scalar-relativistic ωB97M-V predicts that an isolated pair of neutral Zr and Pd atoms (lowest electronic state found, relative to the separate atoms) (remark: not checked against measurements) has a pair interaction energy at an interatomic distance of 0.3 Å of 10879.5 eV, a pair interaction energy at an interatomic distance of 0.35 Å of 7438.9 eV, a pair interaction energy at an interatomic distance of 0.4 Å of 5222.3 eV, a pair interaction energy at an interatomic distance of 0.45 Å of 3672.8 eV, a pair interaction energy at an interatomic distance of 0.5 Å of 2665.8 eV and a pair interaction energy at an interatomic distance of 0.6 Å of 1516.3 eV. scalar-relativistic ωB97M-V predicts that an isolated pair of neutral P and Sb atoms (lowest electronic state found, relative to the separate atoms) (remark: not checked against measurements) has a pair interaction energy at an interatomic distance of 0.7 Å of 508.6 eV, a pair interaction energy at an interatomic distance of 0.8 Å of 308.6 eV, a pair interaction energy at an interatomic distance of 0.9 Å of 193.0 eV, a pair interaction energy at an interatomic distance of 1 Å of 125.1 eV, a pair interaction energy at an interatomic distance of 1.1 Å of 83.06 eV and a pair interaction energy at an interatomic distance of 1.2 Å of 55.55 eV. scalar-relativistic ωB97M-V gives an isolated system of one neutral boron atom and one neutral iridium atom (lowest electronic state found, relative to the separate atoms) (remark: not checked against measurements) a pair interaction energy at an interatomic distance of 0.5 Å of 598.6 eV and a pair interaction energy at an interatomic distance of 0.6 Å of 334.2 eV. scalar-relativistic MP2 gives an isolated system of one neutral argon atom and one neutral chromium atom (lowest electronic state found, relative to the separate atoms) (remark: not checked against measurements) a pair interaction energy at an interatomic distance of 1.1 Å of 51.00 eV, a pair interaction energy at an interatomic distance of 1.2 Å of 34.56 eV, a pair interaction energy at an interatomic distance of 1.3 Å of 23.56 eV, a pair interaction energy at an interatomic distance of 1.4 Å of 16.69 eV, a pair interaction energy at an interatomic distance of 1.6 Å of 8.069 eV and a pair interaction energy at an interatomic distance of 1.8 Å of 3.762 eV. scalar-relativistic ωB97M-V predicts that an isolated system of one neutral beryllium atom and one neutral silicon atom (lowest electronic state found, relative to the separate atoms) (remark: not checked against measurements) has a pair interaction energy at an interatomic distance of 2 Å of -1.244 eV. scalar-relativistic CCSD(T) predicts that an isolated system of one neutral cobalt atom and one neutral rhenium atom (lowest electronic state found, relative to the separate atoms) (remark: not checked against measurements; lacks spin-orbit coupling, which matters here; less sure, as one determinant describes the pair poorly) has a pair interaction energy at an interatomic distance of 1.6 Å of 5.302 eV and a pair interaction energy at an interatomic distance of 2 Å of -0.116 eV. scalar-relativistic r²SCAN predicts that an isolated pair of neutral Ta and Pt atoms (lowest electronic state found, relative to the separate atoms) (remark: not checked against measurements; lacks spin-orbit coupling, which matters here) has a pair interaction energy at an interatomic distance of 1.8 Å of -0.538 eV and a pair interaction energy at an interatomic distance of 2 Å of -4.340 eV. scalar-relativistic Hartree-Fock predicts that an isolated pair of neutral Cu and Xe atoms (lowest electronic state found, relative to the separate atoms) (remark: not checked against measurements) has a pair interaction energy at an interatomic distance of 1.3 Å of 45.05 eV, a pair interaction energy at an interatomic distance of 1.4 Å of 30.14 eV, a pair interaction energy at an interatomic distance of 1.5 Å of 20.38 eV, a pair interaction energy at an interatomic distance of 1.6 Å of 13.90 eV, a pair interaction energy at an interatomic distance of 1.8 Å of 6.647 eV and a pair interaction energy at an interatomic distance of 2 Å of 3.383 eV. scalar-relativistic r²SCAN predicts that an isolated system of one neutral manganese atom and one neutral tungsten atom (lowest electronic state found, relative to the separate atoms) (remark: not checked against measurements; lacks spin-orbit coupling, which matters here) has a pair interaction energy at an interatomic distance of 1.6 Å of 1.871 eV, a pair interaction energy at an interatomic distance of 1.8 Å of -0.597 eV and a pair interaction energy at an interatomic distance of 2 Å of -1.348 eV. scalar-relativistic MP2 predicts that an isolated system of one neutral hydrogen atom and one neutral zirconium atom (lowest electronic state found, relative to the separate atoms) (remark: not checked against measurements) has a pair interaction energy at an interatomic distance of 1.2 Å of 1.967 eV, a pair interaction energy at an interatomic distance of 1.3 Å of 0.295 eV, a pair interaction energy at an interatomic distance of 1.4 Å of -0.894 eV and a pair interaction energy at an interatomic distance of 1.5 Å of -1.599 eV. scalar-relativistic Hartree-Fock gives an isolated system of one neutral strontium atom and one neutral cadmium atom (lowest electronic state found, relative to the separate atoms) (remark: not checked against measurements) a pair interaction energy at an interatomic distance of 0.7 Å of 925.0 eV, a pair interaction energy at an interatomic distance of 0.8 Å of 561.1 eV, a pair interaction energy at an interatomic distance of 0.9 Å of 342.7 eV, a pair interaction energy at an interatomic distance of 1 Å of 216.0 eV, a pair interaction energy at an interatomic distance of 1.1 Å of 141.1 eV and a pair interaction energy at an interatomic distance of 1.2 Å of 95.02 eV. scalar-relativistic MP2 gives an isolated system of one neutral molybdenum atom and one neutral bismuth atom (lowest electronic state found, relative to the separate atoms) (remark: not checked against measurements; lacks spin-orbit coupling, which matters here) a pair interaction energy at an interatomic distance of 2 Å of 3.506 eV, a pair interaction energy at an interatomic distance of 2.2 Å of 0.272 eV and a pair interaction energy at an interatomic distance of 2.4 Å of -0.982 eV.